First-principles data

[transition-state theory on ωB97M-V//r2SCAN+rVV10] OH-terminated amorphous HfO2 (6.7 OH nm⁻²), reaction [C6H5N]H* + ZrCp(NMe2)3 → [C6H5N]Zr(C5H5)(NMe2)2* + HNMe2 (ZrCp(NMe2)3 = (cyclopentadienyl)tris(dimethylamido)zirconium) at a full inhibitor layer of aniline (bound by aniline + OH* → C6H6N* + H2O; 4.2 per nm²), at a gas pressure of 10 Pa, in a 1.19 nm² simulation cell (remark: not checked against measurements; from a constrained structure, not a true saddle; one patch of a glass that a learned potential made; the final products' energy is unknown; with estimated vibrations): log10 of the net turnover frequency in s⁻¹ at 150 °C, neglecting competing reactions = -35.1, log10 of the net turnover frequency in s⁻¹ at 250 °C, neglecting competing reactions = -29.4, log10 of the net turnover frequency in s⁻¹ at 350 °C, neglecting competing reactions = -25.6
[transition-state theory on r2SCAN+rVV10] clean TiN (100) facet, reaction [C5HF6O2]* + Mo(CO)6 → [C5HF6O2]Mo(CO)5* + CO at a full inhibitor layer of hexafluoroacetylacetone (enol) (bound by Hhfac → C5HO2F6* + ½ H2; 2.8 per nm²), less one molecule per cell,, at a gas pressure of 10 Pa, in a 1.78 nm² simulation cell (remark: not checked against measurements; from a constrained structure, not a true saddle; its electronic state is in doubt; the final products' energy is unknown; with estimated vibrations): log10 of the net turnover frequency in s⁻¹ at 150 °C, neglecting competing reactions = -28.0, log10 of the net turnover frequency in s⁻¹ at 250 °C, neglecting competing reactions = -23.0, log10 of the net turnover frequency in s⁻¹ at 350 °C, neglecting competing reactions = -19.6
[transition-state theory on r2SCAN+rVV10] amorphous RuO2 film on Ru(0001) bearing 3.8 OH/nm² (model of the native oxide on Ru), reaction Hf(NMe2)4 → C8H23HfN4* + H* (by C-H scission; Hf(NMe2)4 = tetrakis(dimethylamido)hafnium) at a full inhibitor layer of butanethiol (bound by BuSH + OH* → C4H9S* + H2O; 3.8 per nm²), at a gas pressure of 10 Pa, in a 1.57 nm² simulation cell (remark: not checked against measurements; an unconfirmed saddle; its electronic state is in doubt; one patch of a glass that a learned potential made; the product can fall back, so it assumes a further step that takes 1 s; with estimated vibrations): log10 of the net turnover frequency in s⁻¹ at 150 °C, neglecting competing reactions = -18.0, log10 of the net turnover frequency in s⁻¹ at 250 °C, neglecting competing reactions = -18.1, log10 of the net turnover frequency in s⁻¹ at 350 °C, neglecting competing reactions = -18.1
[transition-state theory on rev-vdW-DF2//r2SCAN+rVV10] bare W-terminated (0001) WC, reaction Ru(tmm)(CO)3 → C7H5O3Ru* + H* (by C-H scission; Ru(tmm)(CO)3 = tricarbonyl(trimethylenemethane)ruthenium) at a full inhibitor layer of aniline (bound by aniline → C6H6N* + ½ H2; 3.4 per nm²), less one molecule per cell,, at a gas pressure of 10 Pa, in a 0.88 nm² simulation cell (remark: not checked against measurements; the layer has a lower form; with estimated vibrations): log10 of the net turnover frequency in s⁻¹ at 150 °C, neglecting competing reactions = 4.2, log10 of the net turnover frequency in s⁻¹ at 250 °C, neglecting competing reactions = 4.2, log10 of the net turnover frequency in s⁻¹ at 350 °C, neglecting competing reactions = 4.1
[transition-state theory on HSE06-D3(BJ)//r2SCAN+rVV10] amorphous WO3 with 4.1 × 10¹⁴ OH/cm² (model of W native oxide), reaction Ru(chd)(CO)3 → Ru(chd)(CO)2* + CO (Ru(chd)(CO)3 = tricarbonyl(1,3-cyclohexadiene)ruthenium), at a gas pressure of 10 Pa, in a 1.46 nm² simulation cell (remark: r2SCAN+rVV10 missed its lab check on sticking probabilities; a lower path may exist; one patch of a glass that a learned potential made): log10 of the net turnover frequency in s⁻¹ at 150 °C, neglecting competing reactions = -11.5, log10 of the net turnover frequency in s⁻¹ at 250 °C, neglecting competing reactions = -9.3, log10 of the net turnover frequency in s⁻¹ at 350 °C, neglecting competing reactions = -7.7, log10 of the net turnover frequency in s⁻¹ at 450 °C, neglecting competing reactions = -6.6
[transition-state theory on optB88-vdW//r2SCAN+rVV10] amorphous Al2O3 with 7.2 OH per nm², reaction O-[C4H12NSi]* + MoCl5 → O-MoCl4* + [C4H12NSi]Cl at a full inhibitor layer of bis(dimethylamino)dimethylsilane (bound by SiMe2(NMe2)2 + H* → SiC4H12N* + C2H7N; 1.8 per nm²), 1.11 nm² cell, gas at 10 Pa (remark: not checked against measurements; an unconfirmed saddle; one patch of a glass that a learned potential made; other bonds change too; the slab has a lower form; with estimated vibrations): log10 of the net turnover frequency in s⁻¹ at 250 °C, neglecting competing reactions = -4.2, log10 of the net turnover frequency in s⁻¹ at 400 °C, neglecting competing reactions = -3.5, log10 of the net turnover frequency in s⁻¹ at 550 °C, neglecting competing reactions = -3.1
[transition-state theory on HSE06-D3(BJ)//r2SCAN+rVV10] Si0.5Ge0.5(100)(2×1) at 1 ML Cl coverage (one Cl on each dimer atom), reaction Cl* + Si3H8 → SiH3* + SiH2(SiH3)Cl, at a gas pressure of 10 Pa, in a 1.22 nm² simulation cell (remark: r2SCAN+rVV10 missed its lab check on sticking probabilities; a lower path may exist; one random arrangement of the alloy; with estimated vibrations): log10 of the net turnover frequency in s⁻¹ at 150 °C, neglecting competing reactions = -18.8, log10 of the net turnover frequency in s⁻¹ at 250 °C, neglecting competing reactions = -15.5, log10 of the net turnover frequency in s⁻¹ at 350 °C, neglecting competing reactions = -13.2, log10 of the net turnover frequency in s⁻¹ at 450 °C, neglecting competing reactions = -11.5
[transition-state theory on optB88-vdW//r2SCAN+rVV10] amorphous SiO2 functionalized with 4.1 Si-CH3 groups per square nanometer, reaction RuCp2 → Ru(C5H5)* + C5H5* (opening one of the surface's Si-O bonds; RuCp2 = bis(cyclopentadienyl)ruthenium), at a gas pressure of 10 Pa, in a 1.45 nm² simulation cell (remark: r2SCAN+rVV10 missed its lab check on sticking probabilities; may include the release of crowding strain; one patch of a glass that a learned potential made; the product can fall back, so it assumes a further step that takes 1 s; the saddle may be that of another motion; the slab may have a lower form): log10 of the net turnover frequency in s⁻¹ at 150 °C, neglecting competing reactions = -53.3, log10 of the net turnover frequency in s⁻¹ at 250 °C, neglecting competing reactions = -45.5, log10 of the net turnover frequency in s⁻¹ at 350 °C, neglecting competing reactions = -40.2, log10 of the net turnover frequency in s⁻¹ at 450 °C, neglecting competing reactions = -36.4
[transition-state theory on r2SCAN+rVV10] hydroxylated rutile SnO2(110) (4.7 terminal and 4.7 bridging OH per nm²), reaction Ru(tmm)(CO)3 → Ru(tmm)(CO)2* + CO (Ru(tmm)(CO)3 = tricarbonyl(trimethylenemethane)ruthenium) at a full inhibitor layer of (dimethylamino)trimethylsilane (bound by SiMe3(NMe2) + H* → SiC3H9* + C2H7N; 2.3 per nm²), at a gas pressure of 10 Pa, in a 1.29 nm² simulation cell (remark: not checked against measurements; from a constrained structure, not a true saddle; sensitive to the slab's thickness; the final products' energy is unknown; with estimated vibrations): log10 of the net turnover frequency in s⁻¹ at 150 °C, neglecting competing reactions = -50.7, log10 of the net turnover frequency in s⁻¹ at 250 °C, neglecting competing reactions = -40.9, log10 of the net turnover frequency in s⁻¹ at 350 °C, neglecting competing reactions = -34.3
[transition-state theory on r2SCAN+rVV10] clean (0001) surface of ruthenium, reaction Ru(EtCp)2 → C14H17Ru* + H* (by C-H scission; Ru(EtCp)2 = bis(ethylcyclopentadienyl)ruthenium) at a full inhibitor layer of benzoic acid (bound by PhCOOH → C7H5O2* + ½ H2; 1.9 per nm²), less one molecule per cell,, at a gas pressure of 10 Pa, in a 1.57 nm² simulation cell (remark: not checked against measurements; an unconfirmed saddle; no path to this product was searched; the inhibitors move aside, over an unknown barrier; with estimated vibrations): log10 of the net turnover frequency in s⁻¹ at 150 °C, neglecting competing reactions = 2.1, log10 of the net turnover frequency in s⁻¹ at 250 °C, neglecting competing reactions = 3.8, log10 of the net turnover frequency in s⁻¹ at 350 °C, neglecting competing reactions = 4.1
[transition-state theory on optB88-vdW//r2SCAN+rVV10] a-Si2N2O with mixed termination (1.7 NH2 + 3.4 OH + 3.4 NH per nm²), reaction N-H* + Mo(PhEt)2 → N-Mo(PhEt)(PhEt·H)* (Mo(PhEt)2 = bis(ethylbenzene)molybdenum), at a gas pressure of 10 Pa, in a 1.18 nm² simulation cell (remark: r2SCAN+rVV10 missed its lab check on sticking probabilities; a lower path may exist; crowded by its periodic images; its edge-sharing tetrahedra may be unusually reactive; one patch of a glass that a learned potential made; the product can fall back, so it assumes a further step that takes 1 s; the slab has a lower form; with estimated vibrations): log10 of the net turnover frequency in s⁻¹ at 150 °C, neglecting competing reactions = -20.9, log10 of the net turnover frequency in s⁻¹ at 250 °C, neglecting competing reactions = -19.8, log10 of the net turnover frequency in s⁻¹ at 350 °C, neglecting competing reactions = -19.0, log10 of the net turnover frequency in s⁻¹ at 450 °C, neglecting competing reactions = -18.4
[transition-state theory on rev-vdW-DF2//r2SCAN+rVV10] wurtzite-type CoO(0001) surface with a bridging OH coverage of 5.7 nm⁻² (model of the native oxide of Co), reaction Ru(PhEt)(Et-chd) → Ru(PhEt)* + Et-chd (Ru(PhEt)(Et-chd) = (1-ethyl-1,4-cyclohexadiene)(ethylbenzene)ruthenium), at a gas pressure of 10 Pa, in a 1.40 nm² simulation cell (remark: this method missed its lab check on sticking probabilities; a lower path may exist; crowded by its periodic images; this method nearly closes the oxide's gap): log10 of the net turnover frequency in s⁻¹ at 150 °C, neglecting competing reactions = -5.8, log10 of the net turnover frequency in s⁻¹ at 250 °C, neglecting competing reactions = -4.9, log10 of the net turnover frequency in s⁻¹ at 350 °C, neglecting competing reactions = -4.2, log10 of the net turnover frequency in s⁻¹ at 450 °C, neglecting competing reactions = -3.7
[transition-state theory on r2SCAN+rVV10] hydroxylated monoclinic ZrO2(-111), with 4.5 bridging OH per nm², carrying the product of O-H* + Ru(PhEt)(Et-chd) → O-Ru(PhEt)(Et-chd·H)*, reaction Ru(PhEt)(Et-chd·H)* + H2 → RuH(PhEt)* + Et-chd·H2, at a gas pressure of 10 Pa, in a 1.33 nm² simulation cell (remark: not checked against measurements; a lower path may exist; its electronic state is in doubt; the saddle may be that of another motion; with estimated vibrations): log10 of the net turnover frequency in s⁻¹ at 150 °C, neglecting competing reactions = -10.1, log10 of the net turnover frequency in s⁻¹ at 250 °C, neglecting competing reactions = -7.2, log10 of the net turnover frequency in s⁻¹ at 350 °C, neglecting competing reactions = -5.3, log10 of the net turnover frequency in s⁻¹ at 450 °C, neglecting competing reactions = -3.8
[transition-state theory on optB88-vdW//r2SCAN+rVV10] amorphous MoO3 slab with a surface OH density of 4.1 per nm², modeling the native oxide on molybdenum, reaction MoCl5 → MoCl4* + Cl* at a full inhibitor layer of (dimethylamino)trimethylsilane (bound by SiMe3(NMe2) + H* → SiC3H9* + C2H7N; 2.7 per nm²), at a gas pressure of 10 Pa, in a 1.46 nm² simulation cell (remark: not checked against measurements; a product has no bond to the surface, and might desorb; an electron may have moved between the precursor and the surface; from a constrained structure, not a true saddle; its electronic state is in doubt; may be too low, as electrons probably enter the slab's coarsely sampled conduction band; one patch of a glass that a learned potential made; the product can fall back, so it assumes a further step that takes 1 s; with estimated vibrations): log10 of the net turnover frequency in s⁻¹ at 250 °C, neglecting competing reactions = -4.8, log10 of the net turnover frequency in s⁻¹ at 400 °C, neglecting competing reactions = -6.7, log10 of the net turnover frequency in s⁻¹ at 550 °C, neglecting competing reactions = -7.9
[transition-state theory on rev-vdW-DF2//r2SCAN+rVV10] clean (111) surface of copper, reaction [C2H4S2]H* + HfCl4 → [C2H4S2]HfCl3* + HCl at a full inhibitor layer of 1,2-ethanedithiol (bound by ethanedithiol → C2H5S2* + ½ H2; 6.1 per nm²), less one molecule per cell,, at a gas pressure of 10 Pa, in a 1.48 nm² simulation cell (remark: not checked against measurements; from a constrained structure, not a true saddle; the products lie above the transition state; the reference layer relaxed to a lower form; the separated products may be too high; with estimated vibrations): log10 of the net turnover frequency in s⁻¹ at 150 °C, neglecting competing reactions = -1.3, log10 of the net turnover frequency in s⁻¹ at 250 °C, neglecting competing reactions = -0.6, log10 of the net turnover frequency in s⁻¹ at 350 °C, neglecting competing reactions = -0.2
[transition-state theory on r2SCAN+rVV10] Ge(100)-(2×1) with two H per dimer, one on each dimer atom, reaction PH2(tBu) → PH2* + tBu* (PH2(tBu) = (tert-butyl)phosphine), at a gas pressure of 10 Pa, in a 1.28 nm² simulation cell (remark: this method missed its lab check on sticking probabilities; a higher saddle may lie on the way; a lower path may exist; with estimated vibrations): log10 of the net turnover frequency in s⁻¹ at 150 °C, neglecting competing reactions = -35.1, log10 of the net turnover frequency in s⁻¹ at 250 °C, neglecting competing reactions = -28.4, log10 of the net turnover frequency in s⁻¹ at 350 °C, neglecting competing reactions = -23.9, log10 of the net turnover frequency in s⁻¹ at 450 °C, neglecting competing reactions = -21.0
[transition-state theory on r2SCAN+rVV10] bare W(110), reaction Ru(tmm)(CO)3 → Ru(tmm)(CO)2* + CO* (Ru(tmm)(CO)3 = tricarbonyl(trimethylenemethane)ruthenium) at a full inhibitor layer of butanal (bound by butanal → C4H7O* + ½ H2; 4.0 per nm²), less one molecule per cell,, 1.48 nm² cell, gas at 10 Pa (remark: not checked against measurements; from a constrained structure, not a true saddle; the inhibitors move aside, over an unknown barrier; the rate leaves out the wait in a deeper state, so may be far too fast; the top may be a constrained point on the way into the layer; the top may be too high; with estimated vibrations): log10 of the net turnover frequency in s⁻¹ at 150 °C, neglecting competing reactions = -0.7, log10 of the net turnover frequency in s⁻¹ at 250 °C, neglecting competing reactions = -1.2, log10 of the net turnover frequency in s⁻¹ at 350 °C, neglecting competing reactions = -1.4
[transition-state theory on r2SCAN+rVV10] hydroxylated h-La2O3(0001) with 10.0 OH nm⁻², reaction [C4H9S]* + Ru(tmm)(CO)3 → [C4H9S]Ru(tmm)(CO)2* + CO (Ru(tmm)(CO)3 = tricarbonyl(trimethylenemethane)ruthenium) at a full inhibitor layer of butanethiol (bound by BuSH + OH* → C4H9S* + H2O; 5.8 per nm²), at a gas pressure of 10 Pa, in a 1.20 nm² simulation cell (remark: not checked against measurements; from a constrained structure, not a true saddle; the final products' energy is unknown; the slab has a lower form; the surface has many forms, and lower ones may exist; with estimated vibrations): log10 of the net turnover frequency in s⁻¹ at 150 °C, neglecting competing reactions = -69.7, log10 of the net turnover frequency in s⁻¹ at 250 °C, neglecting competing reactions = -56.6, log10 of the net turnover frequency in s⁻¹ at 350 °C, neglecting competing reactions = -47.7
[transition-state theory on optB88-vdW//r2SCAN+rVV10] bare TaN(100) (cubic, distorted), reaction Ta(NMe2)5 → Ta(NMe2)4* + NMe2* (Ta(NMe2)5 = pentakis(dimethylamido)tantalum) at a full inhibitor layer of aniline (bound by aniline → C6H6N* + ½ H2; 3.9 per nm²), at a gas pressure of 10 Pa, in a 1.54 nm² simulation cell (remark: not checked against measurements; a structure isn't fully relaxed; from a constrained structure, not a true saddle; its electronic state is in doubt; the final products' energy is unknown; the ideal slab's distortion is peculiar to this cell; with estimated vibrations): log10 of the net turnover frequency in s⁻¹ at 150 °C, neglecting competing reactions = -74.5, log10 of the net turnover frequency in s⁻¹ at 250 °C, neglecting competing reactions = -61.3, log10 of the net turnover frequency in s⁻¹ at 350 °C, neglecting competing reactions = -52.4
[transition-state theory on HSE06-D3(BJ)//r2SCAN+rVV10] Si(100)(2×1) saturated with one OH/H pair per dimer (all OH on one side of the row), reaction Ru(tmm)(CO)3 → Ru(tmm)(CO)2* + CO (Ru(tmm)(CO)3 = tricarbonyl(trimethylenemethane)ruthenium) at a full inhibitor layer of (dimethylamino)trimethylsilane (bound by SiMe3(NMe2) + H* → SiC3H9* + C2H7N; 3.4 per nm²), at a gas pressure of 10 Pa, in a 1.18 nm² simulation cell (remark: not checked against measurements; a surface atom is drawn up, over an unknown barrier; from a constrained structure, not a true saddle; its electronic state is in doubt; other bonds change too; the final products' energy is unknown; with estimated vibrations): log10 of the net turnover frequency in s⁻¹ at 150 °C, neglecting competing reactions = -68.6, log10 of the net turnover frequency in s⁻¹ at 250 °C, neglecting competing reactions = -55.6, log10 of the net turnover frequency in s⁻¹ at 350 °C, neglecting competing reactions = -46.7
[transition-state theory on r2SCAN+rVV10] unpassivated (111)-oriented CoSi2 with a terminal Si-Co-Si trilayer, reaction Ru(tmm)(CO)3 → Ru(tmm)(CO)2* + CO* (with further changes of bonds; Ru(tmm)(CO)3 = tricarbonyl(trimethylenemethane)ruthenium), at a gas pressure of 10 Pa, in a 1.10 nm² simulation cell (remark: this method missed its lab check on sticking probabilities; a higher saddle may lie on the way; a lower path may exist; a lower, reacted state exists; includes a rearrangement of the surface; other bonds change too; the adsorbed molecule has a nearly broken bond; the product can fall back, so it assumes a further step that takes 1 s): log10 of the net turnover frequency in s⁻¹ at 150 °C, neglecting competing reactions = -0.6, log10 of the net turnover frequency in s⁻¹ at 250 °C, neglecting competing reactions = 0.3, log10 of the net turnover frequency in s⁻¹ at 350 °C, neglecting competing reactions = 0.4, log10 of the net turnover frequency in s⁻¹ at 450 °C, neglecting competing reactions = 0.4
[transition-state theory on optB88-vdW//r2SCAN+rVV10] AlN(0001), with NH2 on three in four of the top Al atoms and NH3 on the rest, carrying the product of Mo(MeCp)(CO)2(NO) → Mo(MeCp)(CO)(NO)* + CO, reaction Mo(MeCp)(CO)(NO)* + H2 → Mo(MeCp)(CO)(NO)(H2) (which leaves the surface), at a gas pressure of 10 Pa, in a 1.00 nm² simulation cell (remark: not checked against measurements; the polar slab has an unscreened field): log10 of the net turnover frequency in s⁻¹ at 150 °C, neglecting competing reactions = -5.9, log10 of the net turnover frequency in s⁻¹ at 250 °C, neglecting competing reactions = -4.0, log10 of the net turnover frequency in s⁻¹ at 350 °C, neglecting competing reactions = -2.8, log10 of the net turnover frequency in s⁻¹ at 450 °C, neglecting competing reactions = -1.9
[transition-state theory on rev-vdW-DF2//r2SCAN+rVV10] bare Pt(111), reaction [C4H9S]* + MoCl5 → Cl* + [C4H9S]MoCl4 at a full inhibitor layer of butanethiol (bound by BuSH → C4H9S* + ½ H2; 5.4 per nm²), less one molecule per cell,, 1.67 nm² cell, gas at 10 Pa (remark: not checked against measurements; a lower path may exist; from a constrained structure, not a true saddle; the products lie above the transition state; the separated products may be too high; the top may be a constrained point on the way into the layer; with estimated vibrations): log10 of the net turnover frequency in s⁻¹ at 250 °C, neglecting competing reactions = -0.5, log10 of the net turnover frequency in s⁻¹ at 400 °C, neglecting competing reactions = 0.9, log10 of the net turnover frequency in s⁻¹ at 550 °C, neglecting competing reactions = 1.7